Calculated properties

According to PBEsol, a N substitutional on C (NC) in COTi2 (#166) (1 in 7) has a substitution energy of -1.83 eV.

At the MEAM (force field) level, Cu5Pt (#12) shows a lowest optical phonon at the zone centre (negative if imaginary) of 91.32 cm⁻¹.

At the BLYP level, a (0001) film of Ag (about 12 Å thick, with Cu for the outermost Ag) shows a work function of 4.10 eV.

According to LDA, CuIn3Y4 (#229) has a volume of 23.5 Å³/atom.

At the PBE+D3(BJ) level, the (110) face of CdTe2Zn (#122) (11.1 Å film) (remark: doubtful: it includes the strain energy of another functional's geometry) shows a surface energy of 0.42 J/m2.

At the r2SCAN+rVV10 level, a sheet of S6Sn2Ti (#12) (2 layers) shows an ionization energy of 6.71 eV.

According to LDA, N substituting for C (site 2 of 3) in SiGe5C6 (P31m) (1 in 18) (remark: doubtful: it includes the strain energy of another functional's geometry) has a substitution energy of -0.17 eV.

According to RPBE+D3, a neutral C vacancy in a sheet of GeC (32-atom cell) has a work function of 3.99 eV.

At the MACE-MPA-0 (machine-learned potential) level, a Ge substitutional on P (GeP) in B2NP (#160) (1 in 7) shows a substitution energy of 2.20 eV.

At the PBE level, the (001) surface of baddeleyite-type TiO2 (P21/c) (10.0 Å film) shows an electron affinity of 4.93 eV. When TiO2 (phase not stated) is measured, the electron affinity is 4.1 eV (from conduction band minimum versus vacuum).

At the PBEsol level, a neutral B-site vacancy (VB) (site 4 of 4) in B8Re3W (#8) (24-atom cell) shows a mean outward shift of the defect site's first shell of neighbours of 0.041 Å and a largest shift of a host atom of 0.073 Å.

According to PBE, the (110) face of Al4Ni3 (#12) (10.8 Å film) (remark: doubtful: it includes the strain energy of another functional's geometry) has a surface energy of 1.52 J/m2.